Computed values

Formula & Space group & System & Functional & Remark & Result \\
\hline
LaCI & - & two-dimensional structure & PBEsol & - & lattice constant a 4.102 Å; lattice constant b 7.550 Å; height between the outermost atoms 7.280 Å \\
TiIrO4 & Cmmm & neutral H interstitial, 24-atom cell, from the pure elements & LDA & doubtful: it includes the strain energy of another functional's geometry & formation energy -0.82 eV \\
Be$_2$TeSe & P$\bar{4}$m2 & - & PBE & - & hole mass (harmonic mean over directions) 0.308 m_e \\
tetragonal Ru$_2$CeSi$_2$ & I4/mmm & - & PBE & - & magnetic moment 0.11 μB per atom \\